ordered CuAlTe$_{1.5}$S$_{0.5}$ (C2, #5), tellurium vacancy, 2a site, fractional coordinates 0, 0.73, 0, growth limit where the defect forms most readily by r²SCAN+rVV10 with HSE06 band edges (remark: further charges may be stable) => defect formation energy at mid-gap 2.79 eV
AgZnGaS3 (Cm), Zn on Ag's site, in the growth that favours it most by r²SCAN with HSE06 band edges => defect formation energy at mid-gap 0.40 eV
Sr2BiV3O11 (P-1), N on O's site, site 2i at 0.47 0.66 0.41, in the growth that favours it most by r²SCAN with HSE06 band edges => defect formation energy at mid-gap 2.76 eV
ordered In$_{0.5}$Al$_{0.5}$N (Pmc2$_{1}$, #26), indium antisite on the aluminum site, μ$_{i}$ fixed by the host's decomposition phases by r²SCAN with HSE06 band edges => defect formation energy at mid-gap 0.28 eV
wolframite-type ScTaO$_{4}$, substitutional zirconium impurity at the scandium site, at the chemical potential limit most favorable to the defect by r²SCAN with HSE06 band edges => defect formation energy at mid-gap -1.40 eV
ZnTe (F-43m), interstitial Ta, in the growth that favours it most by r²SCAN+rVV10 with HSE06 band edges => defect formation energy at mid-gap 4.18 eV
Cu2InAlSe4 (I-42m), Se vacancy, in the growth that favours it most by r²SCAN with HSE06 band edges (remark: further charges may be stable) => defect formation energy at mid-gap 1.93 eV
pyrite-type PtP$_{2}$ (Pa$\bar{3}$, #205), substitutional arsenic impurity at the phosphorus site, at the chemical potential limit most favorable to the defect by r²SCAN with HSE06 band edges => defect formation energy at mid-gap 0.18 eV